Al₄Nb₃O₁₄(010) slab (space group P1̄)
functional: r2SCAN meta-GGA
remark: on (010), with the saddle 0.02 eV below the gas
barrier to splitting gaseous CH4 in the try's functional: 0.00 eV

AlMg₂Pt (space group P6₃/mmc)
functional: r2SCAN meta-GGA
bulk modulus: 97 GPa

Ba3(CN2)2 (space group P-3m1)
functional: r²SCAN+rVV10
density: 3.59 g/cm³
cohesive energy: 5.38 eV/atom
states at Fermi level: 0.216 per eV per atom

Au₂MgPb₄Pt₄SnZr₄(212) slab (space group I4̄)
functional: r²SCAN+rVV10
remark: perhaps lowered by a distortion
surface energy: 1.52 J/m2

Pd3Cu21Ag2Au10 (space group Pmmm), (110) surface
functional: r2SCAN meta-GGA
surface energy: 1.50 J/m2

AsSc₂Si(111) slab (space group Cmcm)
functional: r2SCAN meta-GGA
surface energy: 0.95 J/m2

C₂ClSc₃ (space group P3̄m1)
functional: HSE06 hybrid DFT
calculated band gap: 1.26 eV

Ge₅Sb₂Te₅ (space group P3m1)
functional: r2SCAN meta-GGA
net magnetic moment: 0.00 μB/atom

Cs3InO3 (space group P21/c)
functional: HSE06 hybrid DFT
net magnetic moment: 0.00 μB/atom

Ta7WSi16 (space group P222)
functional: r2SCAN meta-GGA
formation energy: -0.39 eV/atom

O₄₀Sn₄Ti₁₅W(110) slab (space group P1)
functional: r2SCAN meta-GGA
remark: may be polar
surface energy: 1.03 J/m2

GaHf2TaO8 (space group Imm2)
functional: HSE06 hybrid DFT
calculated band gap: 4.48 eV